Calculated properties

HSE06 run on NiMnF6 (R-3) finished: total magnetic moment per atom = 0.62 μ_B/atom [experiment: saturation moment per atom = 0.569 μB (LiSbF6 type, 4.2 K, magnetization vs 1/H)]
PBEsol run on CrSi2-type tantalum digermanide finished: crystallographic density Dx = 11.42 g/cc, formation energy with respect to competing phases = -73 meV per atom, total DOS at the Fermi energy = 0.41 per eV per atom [experiment: density = 11.392 g/cm³ (CrSi2 type, X-ray density)]